DFT results

NaIr2 [Fd-3m]; vdW-DF3-opt1; electronic DOS in a window of about ±0.2 eV centered on the Fermi energy 1.764 states/eV per atom